First-principles data

[r²SCAN+rVV10] intermetallic Li5SrMgBi3 (R3m), temperature: 300: lattice thermal conductivity along the c axis at room temperature (BTE, r2SCAN) = 1.25 W/m-K
[r2SCAN meta-GGA] NaGeB3 (R-3m), temperature: 300: lattice thermal conductivity along the c axis at room temperature (BTE, r2SCAN) = 9.21 W/m-K
[r2SCAN meta-GGA] LiBeAs (P4/nmm), temperature: 300: lattice thermal conductivity along the c axis at room temperature (BTE, r2SCAN) = 4.76 W/m-K
[r2SCAN meta-GGA] AlVO4 (Cmcm), temperature: 300: lattice thermal conductivity along the c axis at room temperature (BTE, r2SCAN) = 19.82 W/m-K